{"compound": "(0001) face of beta-Si₃N₄ carrying 6.0 NH₂ sites and 6.0 NH sites per nm²", "system": "gain peak (mostly the N-H stretch of hydrogen-bonded NH bonded to two Si; the lower in wavenumber of 2 such) in the infrared difference spectrum (after less before, reacting groups only, field normal to the surface, 20 cm-1 line width) of the step N-H* + SiH2I2 → N-SiH2I* + HI, A_cell = 1.5 nm²", "method": "r2SCAN+rVV10", "remark": "not checked against measurements; the product may have lower forms", "ΔI_IR gained per cell (equal-height single line) [km/mol]": 84}
{"compound": "low-cristobalite SiO₂(101) (single-silanol coverage: 4.9 nm⁻²)", "system": "gain peak (mostly the O-H stretch of OH bonded to Hf and Si) in the infrared difference spectrum (after less before, reacting groups only, field normal to the surface, 20 cm-1 line width) of the step O-H* + Hf(OMe)4 → O-Hf(OMe)3* + MeOH, A_cell = 1.6 nm²", "method": "r2SCAN+rVV10", "remark": "not checked against measurements; the product may have lower forms", "ΔI_IR gained per cell (equal-height single line) [km/mol]": 10}
{"compound": "(2×1)-reconstructed Si(100) surface with each dimer capped by one OH and one H and all OH on the same side of the row", "system": "gain peak (mostly the bend of OH bonded to Si) in the infrared difference spectrum (after less before, reacting groups only, field normal to the surface, 20 cm-1 line width) of the step O-H* + Hf(NEtMe)4 → O-Hf(NEtMe)3* + HNEtMe, A_cell = 1.2 nm²", "method": "r2SCAN+rVV10", "remark": "not checked against measurements; this method's intensities are noisy on Si and Ge, and weak ones by twofold or more; the product may have lower forms", "ΔI_IR gained per cell (equal-height single line) [km/mol]": 21}
{"compound": "pristine α-Al₂O₃(0001)", "system": "gain peak (mostly the antisymmetric C-H stretch of CH3 bonded to Si) in the infrared difference spectrum (after less before, reacting groups only, field normal to the surface, 20 cm-1 line width) of the step SiMe3(NMe2) → SiMe3* + NMe2*, A_cell = 1.4 nm²", "method": "r2SCAN+rVV10", "remark": "not checked against measurements; the product may have lower forms", "ΔI_IR gained per cell (equal-height single line) [km/mol]": 7.4}
{"compound": "hydroxylated monoclinic HfO2(-111), with 2.3 terminal OH and 2.3 bridging OH per nm²", "system": "gain peak (mostly the antisymmetric C-H stretch of CH3 bonded to C) in the infrared difference spectrum (after less before, reacting groups only, field normal to the surface, 20 cm-1 line width) of the step O-H* + ZnEt2 → O-ZnEt* + C2H6, 1.3 nm² cell", "method": "r2SCAN+rVV10", "remark": "not checked against measurements; the product may have lower forms", "ΔI_IR gained per cell (equal-height single line) [km/mol]": 33}
{"compound": "(2×1)-reconstructed Ge(100) surface with each dimer capped by one OH and one H and all OH on the same side of the row", "system": "gain peak (mostly the O-H stretch of hydrogen-bonded OH bonded to Ge) in the infrared difference spectrum (after less before, reacting groups only, field normal to the surface, 20 cm-1 line width) of the step O-H* + Hf(NEtMe)4 → O-Hf(NEtMe)3* + HNEtMe, A_cell = 1.3 nm²", "method": "r2SCAN+rVV10", "remark": "not checked against measurements; this method's intensities are noisy on Si and Ge, and weak ones by twofold or more; the product may have lower forms", "ΔI_IR gained per cell (equal-height single line) [km/mol]": 320}
{"compound": "saturated AlN(101̄0) with one Al–NH₂ bond per topmost Al and one N–H bond per topmost N", "system": "gain peak (mostly the C-H stretch of CH3 bonded to N; the lower in wavenumber of 2 such) in the infrared difference spectrum (after less before, reacting groups only, field normal to the surface, 20 cm-1 line width) of the step N-H* + Hf(NMe2)4 → N-Hf(NMe2)3* + HNMe2, A_cell = 0.9 nm²", "method": "r2SCAN+rVV10", "remark": "not checked against measurements; noisy force constants; the product may have lower forms", "ΔI_IR gained per cell (equal-height single line) [km/mol]": 80}
{"compound": "bare Cu(111)", "system": "gain peak (mostly the antisymmetric C-H stretch of CH2 bonded to C and S) in the infrared difference spectrum (after less before, reacting groups only, field normal to the surface, 20 cm-1 line width) of the step EtSH → SEt* + H* (EtSH dissociates at a bond to H), 0.9 nm² cell", "method": "r2SCAN+rVV10", "remark": "not checked against measurements; the product may have lower forms", "ΔI_IR gained per cell (equal-height single line) [km/mol]": 14}